Si₄GeSn₃ (space group No. 8), -3% strain applied along the [100] axis | PBEsol | lowest optical phonon frequency at Γ (imaginary shown as negative) 47.52 1/cm
NbVO₅ (space group No. 31) | r2SCAN | cell parameter a 3.699 Å | b 4.029 Å | lattice constant c 12.32 Å | density 4.050 g/cm³ | mean NN distance 1.760 Å | shortest center-to-vertex distance in the V coordination polyhedron 1.583 Å
Al₄PAs₂Sb (space group No. 160), +2% strain applied along the [0001] axis | PET-MAD-S 1.6 (machine-learned potential) | isotropic average of the lattice thermal conductivity tensor at 300 K 30.82 W m-1 K-1 | phonon thermal conductivity perpendicular to the c-axis at 300 K 38.00 W m-1 K-1 | average lattice thermal conductivity of the isotopically pure crystal at 300 K 31.10 W m-1 K-1
Si3C (space group Imm2), on the lattice of Ge3C | PBEsol (remark: without LO-TO splitting) | highest optical phonon frequency at Γ 570 1/cm
L11 PtCu (space group R-3m) | LDA (VWN) | mean density of states in a window of roughly ±0.2 eV centred on E_F 0.433 states/eV per atom | average Fermi velocity 7.295 10⁵ m/s
Sr₂HfTe₄ (space group No. 55) | r2SCAN | mean atomic volume 35 Å3/atom
In₄BAsP₂Sb₂ (space group No. 8) | HSE06 | calculated bandgap 0.5 eV
NaZnCl₃ (space group No. 148) | HISS | C33 47.26 GPa | C44 10.99 GPa | ν_H 0.346 | v_L (polycrystal) 4.091 km/s | polycrystalline transverse sound velocity 1.986 km/s | Debye temperature from elastic constants 236.5 K
Al₂SSe₂ (space group No. 9), under biaxial strain of -1% in the (010) plane | LDA | mean atomic volume 23 Å3/atom
Ba₂Ca₆Zn₃Ag (space group No. 107) | HSE06 | mean density of states in a window of roughly ±0.4 eV centred on E_F 0.736 states/eV per atom | excess enthalpy over a mechanical mixture of P4mm BaCa₃Zn₂ and P4mm BaCa₃Ag₂ 0.221 meV/atom
Ba₂SiGe (space group No. 38) | PBEsol+D3(BJ) | mean density of states in a window of roughly ±0.2 eV centred on E_F 0.360 states/eV per atom
AsSCl (space group No. 186) | LDA (VWN) | hole effective mass (harmonic mean over directions) 0.959 m0
Au₂HgSnTeSe₃ (space group No. 8) | HSE06 (remark: doubtful: it includes the strain energy of another functional's geometry) | enthalpy of formation -0.2 eV atom⁻¹
MgS (space group No. 136), using the MgSe cell parameters | HSE06 | mean NN distance 2.569 Å | average nearest-neighbor distance at the 4-coordinate S site 2.571 Å
Cd₃Se₂Te (space group No. 44) | HSE06 | calculated bandgap 1.3 eV
Ru2AlGa (space group P4/mmm) | PBEsol | enthalpy of formation -0.5 eV atom⁻¹